PBEsol+D3(BJ) gives GaLaOS2 (Pbcm) (remark: doubtful: it includes the strain energy of another functional's geometry) a formation energy of -2.07 eV atom⁻¹. DFT-PBEsol gives ordered In0.5Ga0.5P0.75Sb0.25 (Cmm2) a formation energy of -0.18 eV atom⁻¹. MACE-MPA-0 (machine-learned potential) gives Sr2CoRuFe2Si4 (C222) a formation energy of -0.47 eV atom⁻¹. SevenNet-l3i5 (machine-learned potential) predicts that MgSnO3 (Pnma) has a formation energy of -2.01 eV atom⁻¹.